{"formula": "Ag2CdPbTe4", "sg": "I-42m", "xc": "HSE03", "calculated band-gap energy [eV]": 0.00}